{"compound": "chlorine on Mo sites in the tetragonal MoSi2(110) / Ta-terminated WC-type TaN(0001) coincidence interface", "system": "A = 0.71 nm² per solute, coincidence lattice of 4:9 surface meshes, azimuthal rotation 0.1°, TaN strained by 2.8% and 2.5%", "method": "PBEsol", "remark": "not checked against measurements; an idealized interface, with no sites tried inside the TaN", "lowest segregation energy, referenced to a substitutional site in bulk MoSi2 (negative values favour segregation) [eV]": -2.87}
{"compound": "amorphous mixed oxide of indium, gallium and zinc in the atomic proportions 3:1:1", "system": "O atom (of a hydroxyl; neighbours Ga at 2.15 Å (which has 5 O), In at 2.16 Å (5 O); H at 0.967 Å; 0.97 Å from the defect) at interstitial H (charge +1; as a hydroxyl; nearest metals Ga at 2.6 Å, In at 2.6 Å, In at 2.6 Å, In at 3.0 Å and Zn at 3.2 Å)", "method": "r2SCAN", "remark": "not checked against measurements; a learned potential made the glass; without the cell's charged background, about 0.2 eV higher per unit of positive charge; with the core hole its sign may differ", "initial-state O 1s core-level shift (CLS) from the mean O binding energy in the defect-free film [eV]": 1.18, "initial-state chemical shift of the O 1s XPS binding energy from the same atom's defect-free value [eV]": 1.22}
{"compound": "H_i in a-In-Ga-Zn-O (In:Ga:Zn = 4:1:1)", "system": "EF = E_CBM, μ = ½E(H2)", "method": "DD-PBE0", "remark": "a learned potential made the glass; the activation energy is too high, to judge by measurements", "standard deviation over samples of the lowest formation energy plus long-range migration barrier, charge +1 [eV]": 0.07}
{"compound": "gas-phase reaction Mo(N(CH3)2)4 + SiH3OH → Mo(N(CH3)2)3(OSiH3) + HN(CH3)2", "system": "second reactant: a molecular model of a lone silanol, in its smallest model; surface modeled: silica", "method": "transition-state theory with Eckart tunneling on PW6B95-D3(BJ)//ωB97X-D3(BJ)", "remark": "not checked against measurements; overstated, as the saddle lies below the reactants", "log₁₀ of the second-order rate constant (cm³ molecule⁻¹ s⁻¹) in the infinite-pressure limit at 100 °C": -13.4, "log₁₀ of the second-order rate constant (cm³ molecule⁻¹ s⁻¹) in the infinite-pressure limit at 200 °C": -13.7, "log₁₀ of the second-order rate constant (cm³ molecule⁻¹ s⁻¹) in the infinite-pressure limit at 300 °C": -13.9, "log₁₀ of the second-order rate constant (cm³ molecule⁻¹ s⁻¹) in the infinite-pressure limit at 400 °C": -14.0}
{"compound": "one W atom filling a single Si vacancy 0.3 Å beneath the Ni/Si-terminated (111) facet of NiSi", "system": "W relaxes to an off-site position, axes chosen so that b < a < c", "method": "r²SCAN+rVV10 on rescaled rev-vdW-DF2 geometries", "remark": "the same calculation in rev-vdW-DF2 missed its lab check on pure metals", "substitution energy E_sub (W on the Si site, elemental solid reference states) [eV]": 2.72, "solute segregation energy (zero at the corresponding site 4.9 Å deep, negative where this site is more stable) [eV]": -0.42}
{"compound": "β-Si3N4(0001) with 6.0 NH2 and 6.0 NH per nm²", "system": "Al atom (bonded to 3 Cl, and to N of the surface) of intact adsorbed AlCl3, coverage 0.67 per nm²", "method": "r²SCAN on r²SCAN+rVV10 geometries", "ground-state QTAIM charge of Al [e]": 2.40, "Bader charge of Al with the core hole (hole charge included) [e]": 2.62, "Bader electrons gained by the adsorbate upon core-hole creation (overestimates the charge transfer)": 0.20}
{"compound": "clean Cu(111)", "system": "reaction MoCl5 → MoCl4* + Cl* at a full inhibitor layer of acetic acid (bound by AcOH → C2H3O2* + ½ H2; 6.7 per nm²), less one molecule per cell,, in-plane cell area 1.48 nm²", "method": "r²SCAN+rVV10", "remark": "not checked against measurements; the inhibitors move aside, over an unknown barrier; the top may be a constrained point on the way into the layer", "apparent activation energy relative to the separated reactants [eV]": -1.39, "shift of the transition-state energy by the inhibitor, inhibited less uninhibited surface, each at its best site [eV]": 2.18}
{"compound": "gas-phase ion-pair formation e⁻ + Ir(allyl)(CO) → Ir(allyl)⁻ + CO⁺ + e⁻", "method": "ωB97M-V//ωB97X-D3(BJ)", "remark": "not checked against measurements; unsure, as CCSD(T) disagrees", "thermochemical onset at 0 K [eV]": 16.01}